## Si(001)-(2×1):H with non-rebonded SB steps, reaction Si3H8(g) + H* → Si2H5* + SiH4(g) (exchange with a surface group; the molecule's Si atom gives one of its own H atoms to the leaving group, and takes the surface's) at a surface Si atom at a step's edge, 4.73 nm² cell
transition-state theory on rev-vdW-DF2//r2SCAN+rVV10 results
remark: not checked against measurements
log10 of the surface reaction rate constant in s⁻¹, starting from the adsorbed state, at 800 °C: 5.1
log10 of the surface reaction rate constant in s⁻¹, starting from the adsorbed state, at 1000 °C: 6.2

## otherwise H-terminated Si(110), reaction CH3* + H* → CH4(g) (recombinative desorption) at two bonded surface atoms (Ge-CH3 and Ge-H), 1.25 nm² cell
transition-state theory on HSE06-D3(BJ)//r2SCAN+rVV10 with a CCSD(T) cluster correction results
remark: r2SCAN+rVV10 missed its lab check on barriers
base-10 logarithm of the rate constant (s⁻¹) at 400 °C, with the start of the path as the reference state: -7.4
base-10 logarithm of the rate constant (s⁻¹) at 600 °C, with the start of the path as the reference state: -2.5
base-10 logarithm of the rate constant (s⁻¹) at 800 °C, with the start of the path as the reference state: 0.6
base-10 logarithm of the rate constant (s⁻¹) at 1000 °C, with the start of the path as the reference state: 2.7

## silanol-terminated SiO2(101) in the α-cristobalite structure, αOH = 4.9 OH/nm² (single silanols only), reaction O-H* + SiMe3(OEt) → O-SiMe2(OEt)* + CH4 (first ligand exchange), 1.63 nm² cell
transition-state theory on r2SCAN+rVV10 results
remark: this method missed its lab check on barriers
log10 of the surface reaction rate constant in s⁻¹, starting from the adsorbed state, at 100 °C: -13.1
log10 of the surface reaction rate constant in s⁻¹, starting from the adsorbed state, at 200 °C: -7.8
log10 of the surface reaction rate constant in s⁻¹, starting from the adsorbed state, at 300 °C: -4.4
log10 of the surface reaction rate constant in s⁻¹, starting from the adsorbed state, at 400 °C: -2.0